First-principles data

BaSrCeBiO6 (space group P-1) by r2SCAN+rVV10 → formation energy -2.75 eV per atom
RbGd2CuSe4 (space group Cmcm) by r2SCAN+rVV10 → formation energy -1.74 eV per atom
(1 3 0)-oriented LiBaYO3 surface (space group Cmcm) by r2SCAN+rVV10 → electron affinity χ from a semilocal functional 0.54 eV, ionisation energy I at the semilocal level 4.11 eV
orthorhombic SrPbO3 (space group Pnma), (121) surface by DFT-PBEsol → ionization potential 6.07 eV
Dy6WO12 (space group R-3) by DFT-HSE06 (remark: 4f levels left out) → computed minimum vertical gap between the valence and conduction bands 4.49 eV, computed Eg^SOC 4.31 eV
LaNi2GeSb (space group P4/nmm), (102) surface, no spin by DFT-r2SCAN → γ_surf 1.18 J m-2
Ga4S3 (space group Pnnm) by r2SCAN+rVV10 → compression modulus 39 GPa
Zr5InBi3 (space group P63/mcm), (11-20) surface by DFT-r2SCAN → work function Φ 3.67 eV
(0001)-oriented Mo2Zn9Ga3 surface (space group P-3m1) by DFT-r2SCAN → γ_surf 1.42 J m-2
Zr2B (space group R-3m) by DFT-r2SCAN → volume 17.0 Å3/atom
Cu2HgSnSe2S2 (space group C2), sodium interstitial (Na_i) by a hydrogen-like model (on r2SCAN's band mass) (remark: a hydrogen-like estimate) → donor level below the CBM 0.00 eV, trap depth of the deepest defect level, relative to the nearest band edge 0.00 eV
YZr5N6 (space group C2/m) by DFT-r2SCAN → formation energy -1.94 eV per atom